First-principles data

We ran MS2 on monoclinic Pd5AuAl9 [C2/m] (short dopant–dopant distance) (remark: doubtful: it includes the strain energy of another functional's geometry) and found that its pair association energy (negative favors association) is 0.103 eV.
We ran DFT-PBEsol on orthorhombic HfNb8N9 [Imm2] (short dopant–dopant distance) and found that its pair association energy (negative favors association) is 0.063 eV.
We ran DFT-r2SCAN on ZrSn3AsTe7 [Cm] (close pair) (remark: doubtful: it includes the strain energy of another functional's geometry) and found that its pair association energy (negative favors association) is -1.138 eV.
When orthorhombic MoWHO5 [Imm2] (dopants far apart) is calculated with PBE+rVV10L+U (remark: doubtful: it includes the strain energy of another functional's geometry), the pair association energy (negative favors association) is -0.178 eV.
We ran DFT (LDA) on triclinic Ga15Ge2As10Sb3 [P1] (dopants far apart) (remark: doubtful) and found that its pair association energy (negative favors association) is 0.051 eV.
When triclinic Si6ON7 [P1] (intermediate pair) is calculated with DFT-PBE, the pair association energy (negative favors association) is -1.072 eV.
We ran DFT-r2SCAN on tetragonal Sc8Al7Au [I4/mmm] (short dopant–dopant distance) (remark: doubtful) and found that its pair association energy (negative favors association) is -0.302 eV.
When triclinic Mg4Ge4SN7 [P1] (dopants far apart) is calculated with DFT-r2SCAN (remark: doubtful: the cell isn't fully relaxed), the pair association energy (negative favors association) is -0.522 eV.